DFT results

1. monoclinic Ag2Al2TeSe3 [C2, monoclinic]: r2SCAN+rVV10 shifted to the HSE06 gap computed onset above band gap 0.17 eV, onset of direct absorption at 10 per μm 3.52 eV, direct absorption at 589 nm 0.00 per μm, efficiency of an ideal solar cell 0.5 μm thick by direct absorption 14.8 %
2. monoclinic Li3UTe4 [P2/c, monoclinic]: r2SCAN+rVV10 shifted to the HSE06 gap computed onset above band gap 0.08 eV, onset of direct absorption at 10 per μm 1.29 eV, direct absorption at 589 nm 32 per μm, efficiency of an ideal solar cell 0.5 μm thick by direct absorption 25.7 %
3. rhombohedral Pb2LaUS6 [R3, rhombohedral]: r2SCAN+rVV10 shifted to the HSE06 gap computed onset above band gap 0.07 eV, onset of direct absorption at 10 per μm 2.61 eV, direct absorption at 589 nm 0.00 per μm, efficiency of an ideal solar cell 0.5 μm thick by direct absorption 14.8 %
4. rhombohedral SrAl2Sb2 [R-3m, rhombohedral]: r2SCAN+rVV10 shifted to the HSE06 gap computed onset above band gap 1.11 eV, onset of direct absorption at 10 per μm 2.09 eV, direct absorption at 589 nm 10 per μm, efficiency of an ideal solar cell 0.5 μm thick by direct absorption 2.6 %
5. rhombohedral NaYTeS [R3m, rhombohedral]: r2SCAN+rVV10 shifted to the HSE06 gap computed onset above band gap 1.05 eV, onset of direct absorption at 10 per μm 2.99 eV, direct absorption at 589 nm 0.00 per μm, efficiency of an ideal solar cell 0.5 μm thick by direct absorption 3.2 %
6. orthorhombic Pb2PtO6 [Pnnm, orthorhombic]: r2SCAN shifted to the HSE06 gap computed onset above band gap 0.21 eV, onset of direct absorption at 10 per μm 2.46 eV, direct absorption at 589 nm 5.4 per μm, efficiency of an ideal solar cell 0.5 μm thick by direct absorption 24.5 %
7. monoclinic Rb3Ca(AsO4)2 [C2/m, monoclinic]: r2SCAN shifted to the HSE06 gap computed onset above band gap 0.11 eV, onset of direct absorption at 10 per μm 2.61 eV, direct absorption at 589 nm 0.00 per μm, efficiency of an ideal solar cell 0.5 μm thick by direct absorption 10.6 %
8. monoclinic TlInGa2I4 [P2/m, monoclinic]: r2SCAN+rVV10 shifted to the HSE06 gap computed onset above band gap 0.26 eV, onset of direct absorption at 10 per μm 2.80 eV, direct absorption at 589 nm 1.6 per μm, efficiency of an ideal solar cell 0.5 μm thick by direct absorption 21.9 %
9. monoclinic CsRbCdPb [P21/m, monoclinic]: r2SCAN shifted to the HSE06 gap computed onset above band gap 0.25 eV, onset of direct absorption at 10 per μm 1.49 eV, direct absorption at 589 nm 66 per μm, efficiency of an ideal solar cell 0.5 μm thick by direct absorption 14.2 %
10. monoclinic Fr2Mg2Po3 [C2/m, monoclinic]: r2SCAN shifted to the HSE06 gap + SOC computed onset above band gap 0.27 eV, onset of direct absorption at 10 per μm 2.68 eV, direct absorption at 589 nm 4.5 per μm, efficiency of an ideal solar cell 0.5 μm thick by direct absorption 23.8 %
11. monoclinic Tl3ScU2Se6 [C2/m, monoclinic]: r2SCAN+rVV10 shifted to the HSE06 gap computed onset above band gap 0.04 eV, onset of direct absorption at 10 per μm 1.44 eV, direct absorption at 589 nm 19 per μm, efficiency of an ideal solar cell 0.5 μm thick by direct absorption 32.3 %
12. orthorhombic Rb2VAs2 [Ibam, orthorhombic]: r2SCAN+rVV10 shifted to the HSE06 gap computed onset above band gap 0.00 eV, onset of direct absorption at 10 per μm 0.82 eV, direct absorption at 589 nm 3.1 per μm, efficiency of an ideal solar cell 0.5 μm thick by direct absorption 24.0 %
13. trigonal CsRbSn2Bi2 [P3m1, trigonal]: r2SCAN shifted to the HSE06 gap + SOC computed onset above band gap 0.11 eV, onset of direct absorption at 10 per μm 1.19 eV, direct absorption at 589 nm 39 per μm, efficiency of an ideal solar cell 0.5 μm thick by direct absorption 0.5 %
14. tetragonal BaAg2Te2 [I4/mmm, tetragonal]: r2SCAN+rVV10 shifted to the HSE06 gap computed onset above band gap 0.07 eV, onset of direct absorption at 10 per μm 2.24 eV, direct absorption at 589 nm 6.3 per μm, efficiency of an ideal solar cell 0.5 μm thick by direct absorption 29.6 %
15. trigonal NiInPuO6 [P-31c, trigonal]: r2SCAN+U shifted to the HSE06 gap computed onset above band gap 0.02 eV, onset of direct absorption at 10 per μm 2.69 eV, direct absorption at 589 nm 0.00 per μm, efficiency of an ideal solar cell 0.5 μm thick by direct absorption 11.8 %
16. monoclinic Rb4Ba2SnP4 [Cc, monoclinic]: r2SCAN+rVV10 shifted to the HSE06 gap computed onset above band gap 0.19 eV, onset of direct absorption at 10 per μm 2.42 eV, direct absorption at 589 nm 7.8 per μm, efficiency of an ideal solar cell 0.5 μm thick by direct absorption 26.6 %
17. NaLiHgSe2 [C2/m]: r2SCAN+rVV10 shifted to the HSE06 gap computed onset above band gap 0.05 eV, onset of direct absorption at 10 per μm 2.22 eV, direct absorption at 589 nm 6.1 per μm, efficiency of an ideal solar cell 0.5 μm thick by direct absorption 29.8 %
18. triclinic RbV2MoO8 [P-1, triclinic]: r2SCAN+U shifted to the HSE06 gap computed onset above band gap 0.08 eV, onset of direct absorption at 10 per μm 3.06 eV, direct absorption at 589 nm 1.5 per μm, efficiency of an ideal solar cell 0.5 μm thick by direct absorption 26.8 %
19. CaHgUBr6 [P-31c]: r2SCAN+rVV10 shifted to the HSE06 gap computed onset above band gap 0.17 eV, onset of direct absorption at 10 per μm 2.08 eV, direct absorption at 589 nm 12 per μm, efficiency of an ideal solar cell 0.5 μm thick by direct absorption 18.7 %
20. orthorhombic BaCuCmTe3 [Cmcm, orthorhombic]: r2SCAN+rVV10 shifted to the HSE06 gap computed onset above band gap 0.46 eV, onset of direct absorption at 10 per μm 2.58 eV, direct absorption at 589 nm 2.4 per μm, efficiency of an ideal solar cell 0.5 μm thick by direct absorption 19.2 %
21. rhombohedral SrSiF [R-3m, rhombohedral]: r2SCAN shifted to the HSE06 gap computed onset above band gap 0.92 eV, onset of direct absorption at 10 per μm 2.02 eV, direct absorption at 589 nm 11 per μm, efficiency of an ideal solar cell 0.5 μm thick by direct absorption 10.1 %
22. In4As3P [Pmm2]: r2SCAN+rVV10 shifted to the HSE06 gap computed onset above band gap 0.08 eV, onset of direct absorption at 10 per μm 2.18 eV, direct absorption at 589 nm 9.0 per μm, efficiency of an ideal solar cell 0.5 μm thick by direct absorption 19.2 %
23. RbLa2AgS4 [Cmcm]: r2SCAN+rVV10 shifted to the HSE06 gap computed onset above band gap 0.98 eV, onset of direct absorption at 10 per μm 3.62 eV, direct absorption at 589 nm 0.00 per μm, efficiency of an ideal solar cell 0.5 μm thick by direct absorption 6.6 %
24. monoclinic KTl3V2Cl9 [C2/m, monoclinic]: r2SCAN+U+rVV10 shifted to the HSE06 gap computed onset above band gap 0.03 eV, onset of direct absorption at 10 per μm 0.39 eV, direct absorption at 589 nm 0.00 per μm, efficiency of an ideal solar cell 0.5 μm thick by direct absorption 1.1 %